Task: estimate the DFT (r2SCAN) result for a neutral vacancy on the platinum sublattice (V(Pt)) (site 3 of 5) in tetragonal MnPt₁₄Pd [No. 123] (32 atoms per supercell).
Answer: mean outward relaxation of the nearest neighbours around the defect -0.063 Å and greatest distance moved by any host atom 0.091 Å

Q: What does DFT (r2SCAN) give for a neutral vacancy on the yttrium sublattice (V(Y)) in tetragonal YCuSi [No. 129] (24 atoms per supercell)?
A: The mean outward relaxation of the nearest neighbours around the defect is -0.032 Å and the greatest distance moved by any host atom is 0.168 Å.

Q: What does hybrid DFT (HSE06) give for a neutral germanium antisite on the phosphorus site (Ge(P)) in orthorhombic Fr₂GeP₂ [No. 72] (30 atoms per supercell)?
A: The mean outward relaxation of the nearest neighbours around the defect is 0.010 Å and the greatest distance moved by any host atom is 0.122 Å.

Q: What does DFT (r2SCAN) give for a neutral vacancy on the yttrium sublattice (V(Y)) (next to 2 Al and 4 S) in orthorhombic Y₄AlS₃ [No. 65] (32 atoms per supercell)?
A: The mean outward relaxation of the nearest neighbours around the defect is -0.132 Å and the greatest distance moved by any host atom is 0.578 Å.

Task: estimate the DFT (r2SCAN) result for a neutral Au vacancy (site 1 of 3) in Ba2Au4In3Sb [P-4m2] (30-atom cell).
Answer: mean outward relaxation of the nearest neighbours around the defect -0.164 Å and greatest distance moved by any host atom 0.169 Å

Task: estimate the DFT (r2SCAN) result for a neutral La vacancy in Ca4La [R-3m] (35-atom cell).
Answer: mean outward relaxation of the nearest neighbours around the defect 0.087 Å and greatest distance moved by any host atom 0.237 Å

Task: estimate the DFT (r2SCAN) result for a neutral Mn vacancy in CoMnO3 [R-3] (40-atom cell).
Answer: mean outward relaxation of the nearest neighbours around the defect 0.189 Å and greatest distance moved by any host atom 0.266 Å

Q: What does r2SCAN+D3(BJ) give for a neutral vacancy on the sulfur sublattice (V(S)) (site 4 of 8) in monoclinic TaWMo₂S₈ [No. 6] (24 atoms per supercell)?
A: The mean outward relaxation of the nearest neighbours around the defect is -0.026 Å and the greatest distance moved by any host atom is 0.038 Å.

Q: What does DFT (r2SCAN) give for a neutral tellurium antisite on the selenium site (Te(Se)) in orthorhombic YAgSeTe [No. 35] (32 atoms per supercell)?
A: The mean outward relaxation of the nearest neighbours around the defect is 0.110 Å and the greatest distance moved by any host atom is 0.185 Å.

Task: estimate the r2SCAN+D3(BJ) result for a neutral Te-on-S antisite (site 5 of 7) in Mo4S7Te [Cm] (24-atom cell).
Answer: mean outward relaxation of the nearest neighbours around the defect 0.074 Å and greatest distance moved by any host atom 0.085 Å

Q: What does DFT (r2SCAN) give for a neutral vacancy on the gold sublattice (V(Au)) (10-fold site) in triclinic Ca₃Au₈Sn₃ [No. 2] (28 atoms per supercell)?
A: The mean outward relaxation of the nearest neighbours around the defect is -0.032 Å and the greatest distance moved by any host atom is 0.294 Å.

Task: estimate the DFT (r2SCAN) result for a neutral vacancy on the barium sublattice (V(Ba)) in hexagonal BaMnCO₃F₂ [No. 176] (48 atoms per supercell).
Answer: mean outward relaxation of the nearest neighbours around the defect 0.159 Å and greatest distance moved by any host atom 0.194 Å

Q: What does DFT (r2SCAN) give for a neutral vacancy on the zinc sublattice (V(Zn)) in monoclinic ZnSi₃O₇ [No. 9] (44 atoms per supercell)?
A: The mean outward relaxation of the nearest neighbours around the defect is 0.054 Å and the greatest distance moved by any host atom is 0.164 Å.

Q: What does r2SCAN+rVV10 give for a neutral vacancy on the cadmium sublattice (V(Cd)) in orthorhombic PbCdSTe [No. 25] (32 atoms per supercell)?
A: The mean outward relaxation of the nearest neighbours around the defect is 0.071 Å.

Q: What does DFT (r2SCAN) give for a neutral titanium antisite on the gallium site (Ti(Ga)) in tetragonal MgTi₂FeIr₂Ga₂ [No. 115] (32 atoms per supercell)?
A: The mean outward relaxation of the nearest neighbours around the defect is -0.001 Å and the greatest distance moved by any host atom is 0.097 Å.

Q: What does DFT (r2SCAN) give for a neutral Sb vacancy (site 2 of 6) in In3Ga4AsSb6 [P1] (28-atom cell)?
A: The mean outward relaxation of the nearest neighbours around the defect is -0.360 Å and the greatest distance moved by any host atom is 1.046 Å.